First-principles data

DFT-r2SCAN predicts that an O atom (of a hydroxyl; neighbours Zn at 1.94 Å (which has 4 O), Zn at 2.08 Å (4 O), Zn at 2.26 Å (5 O); H at 0.996 Å; 1.0 Å from the defect) at interstitial H (charge -1; as a hydroxyl; nearest metals Zn at 2.3 Å, Zn at 2.3 Å, Zn at 2.5 Å, Zn at 2.6 Å and Zn at 2.8 Å) in amorphous InGaZnO_x (In/Ga/Zn molar ratio 2/1/3) (remark: not checked against measurements; a learned potential made the glass; metals trap two of the electrons, and in HSE06 such forms are almost never as stable as charge +1; includes a lasting rearrangement of the glass; without the cell's charged background, about 0.2 eV higher per unit of positive charge; with the core hole its sign may differ) has an initial-state O 1s core-level binding energy shift relative to the O average in the defect-free film of 0.16 eV and an initial-state oxygen 1s core-electron binding energy minus that of the same atom without the defect of 0.06 eV.